First-principles data

## zinc blende Zn0.67Mg0.33O with uncompensated vacancies on 6.25% of the O sites, zero stress, one Zn32Mg16O45 special quasirandom structure (SQS)
HSE06 on r2SCAN+rVV10 geometries results
remark: not checked against measurements
energy relative to the wurtzite phase: 31.4 meV per formula unit

## the gas-phase ligand exchange HfI4 + Al(CH3)3 → Hf(CH3)I3 + Al(CH3)2I
PW6B95-D3(BJ)//ωB97X-D3(BJ) results
remark: not checked against measurements
reaction enthalpy at 298 K: 17.6 kJ/mol

## β-Si3N4(0001) with 6.0 NH2 and 6.0 NH per nm², band of the C-C stretch of CH bonded to two C and Hf (mixed with the bend of CH bonded to two C and Hf; the highest in wavenumber of 3 such; one mode per cell) at the reacting site after the step N-H* + Hf(MeCp)2Me(OMe) → N-Hf(MeCp)2(OMe)* + CH4, 1.5 nm² cell
DFT-PBEsol results
remark: such values missed their lab check in r2SCAN+rVV10; the product may have lower forms
harmonic wavenumber: 1496 cm-1

## the gas-phase dissociation C2F5I → C2F5 + I, parent molecule: pentafluoroiodoethane
PBE0-D3(BJ)//ωB97X-D3(BJ) results
remark: not checked against measurements
bond dissociation energy at 0 K: 2.14 eV

## amorphous HfO2 with 6.7 OH per nm², reaction O-H* + RuCpEt(CO)2 → O-RuEt(CO)2* + CpH (RuCpEt(CO)2 = dicarbonyl(cyclopentadienyl)(ethyl)ruthenium), 1.19 nm² cell, gas at 10 Pa
transition-state theory on ωB97M-V//r2SCAN+rVV10 results
remark: not checked against measurements; one patch of a glass that a learned potential made
Arrhenius activation energy of desorption of the gaseous product (250 °C): 0.72 eV
log10 of the rate constant of desorption of the gaseous product in s⁻¹ (250 °C): 10.5

## rutile TiO2 with 1 Al for Ti and 1 F for O in 8 formula units, lowest arrangement found, (001) film at 0% biaxial strain, space group Cm, the ideal rutile cell's axes a ≤ b, single domain at 0 K and fixed strain
DFT (LDA) results
remark: the same calculation in r2SCAN+rVV10 missed its lab check; undoped rutile TiO2 comes out much too soft
mean static permittivity: 94.8
static permittivity normal to the film: 114
static permittivity along a: 85.2
static permittivity along b: 85.2
static permittivity along c: 114

## CH3CHC adspecies on the Si termination of NiSi2(111)
RPBE//rev-vdW-DF2 results
remark: the same calculation in rev-vdW-DF2 missed its lab check
formation energy (against CH4(g) and H2(g)): 4.18 eV

## a-InGaZnO (In:Ga:Zn = 2:3:1), O atom (bonded to 3 Ga; 2.78 Å from the defect) at interstitial H (charge +1; as a hydroxyl; nearest metals Ga at 2.4 Å, Zn at 2.8 Å, In at 2.8 Å, In at 3.4 Å and In at 3.5 Å)
LAK on r2SCAN geometries results
remark: such values missed their lab check; a learned potential made the glass
quadrupole coupling C_Q of ¹⁷O: 5.09 MHz

## product complex of the gas-phase reaction CoCp2 + Si(OH)4 → Co(OSi(OH)3)Cp + CpH, doublet; second reactant: a molecular model of a silanol, in a model with no Si-H; surface modeled: silica
PBE0-D3(BJ)//ωB97X-D3(BJ) results
remark: not checked against measurements
enthalpy at 298 K relative to the separated reactants: 27.1 kJ/mol

## Ga2O3 (space group C2/m), β-Ga₂O₃ prototype, setting b < c < a, β = 104°, tensile axis ∥ [100], other σij = 0
DFT-r2SCAN results
distance between the Ga-O neighbours that the load stretches most (at 0% tensile strain): 2.016 Å
distance between the Ga-O neighbours that the load stretches most (at 1% tensile strain): 2.030 Å
distance between the Ga-O neighbours that the load stretches most (at 2.5% tensile strain): 2.051 Å
distance between the Ga-O neighbours that the load stretches most (at 5% tensile strain): 2.102 Å
distance between the Ga-O neighbours that the load stretches most (at 7.5% tensile strain): 2.171 Å
distance between the Ga-O neighbours that the load stretches most (at 8.8% tensile strain): 2.227 Å

## an O vacancy holding two H in amorphous In-Zn oxide (In:Zn = 2:1), 8 sampled sites that can trap electrons, Fermi level at the conduction band minimum
DD-PBE0 results
remark: a learned potential made the glass; not checked against measurements
share of sites whose stable charge is +2: 100 %

## Co(Me-amd)2 adsorbed on Al/Co-terminated CoAl(110), Me-amd: N,N'-dimethylacetamidinate
r2SCAN+rVV10//rev-vdW-DF2 results
remark: the same calculation in rev-vdW-DF2 missed its lab check on binding energies; may be bound too weakly, as this method favours another spin; the slab's lower magnetic state isn't used
harmonic free energy of adsorption at 10 Pa (200 °C): -1.88 eV
harmonic free energy of adsorption at 10 Pa (300 °C): -1.47 eV
harmonic free energy of adsorption at 10 Pa (400 °C): -1.06 eV

## bare W(110), tetrakis(dimethylamido)hafnium adsorbed on a full inhibitor layer of hexafluoroacetylacetone (enol) (bound by Hhfac → C5HO2F6* + ½ H2; 2.0 per nm²), less one molecule per cell,, 1.48 nm² cell
transition-state theory on optB88-vdW//r2SCAN+rVV10 results
remark: not checked against measurements; with estimated vibrations
Arrhenius activation energy of molecular desorption (250 °C): 1.54 eV
log10 of the rate constant of molecular desorption in s⁻¹ (150 °C): 5.3
log10 of the rate constant of molecular desorption in s⁻¹ (250 °C): 8.8
log10 of the rate constant of molecular desorption in s⁻¹ (350 °C): 11.2

## amorphous indium zinc oxide with an atomic In:Zn ratio of 1:1, In atom (bonded to 5 O; 3.51 Å from the defect) at an O vacancy holding one H (charge +1; as H on metal; the missing O was bonded to 1 In and 3 Zn; nearest metals Zn at 1.7 Å, In at 2.2 Å, Zn at 2.4 Å, Zn at 2.5 Å and In at 3.3 Å)
HSE06 on r2SCAN geometries results
remark: such values missed their lab check, which had only other elements; a learned potential made the glass
quadrupole coupling C_Q of ¹¹⁵In: 174 MHz

## o-HfO2 (Pca2₁, polar) with 3.12% of O sites vacant and uncompensated, (001) film, biaxial misfit strain 0%, Hf32O62 computational cell, one domain, axis 1 longest, P defined relative to fluorite and pointing along axis 3
DFT-r2SCAN results
remark: not checked against measurements
elastic constant C11: 386 GPa
elastic constant C22: 402 GPa
elastic constant C33: 381 GPa
elastic constant C23: 127 GPa
elastic constant C13: 110 GPa
elastic constant C12: 148 GPa

## N2O adsorbed on bare α-quartz SiO2(0001), closed by siloxane bridges, coverage 0.70 per nm², intact
r2SCAN+rVV10 results
net Bader charge on the adsorbate: -0.01 e
vacuum level shift on adsorption: 0.00 eV